First-principles data

ZnTl2B2O5 (C2) / hybrid DFT (HSE06) / calculated minimum direct energy gap 3.80 eV
CuScHf2N4 (P-3m1) / hybrid DFT (HSE06) / calculated minimum direct energy gap 2.23 eV / calculated band-gap energy (incl. SOC) 1.88 eV
ordered In0.5Ga0.5Te (P63mc) / hybrid DFT (HSE06) / calculated minimum direct energy gap 1.30 eV / calculated band-gap energy (incl. SOC) 1.16 eV / crystal density 5.10 g cm⁻³ / formation energy with respect to competing phases 24 meV per atom
Li3Ga6N7 (R-3m) / hybrid DFT (HSE06) / calculated minimum direct energy gap 2.41 eV / calculated band-gap energy (incl. SOC) 2.40 eV / crystal density 5.33 g cm⁻³ / formation energy with respect to competing phases 82 meV per atom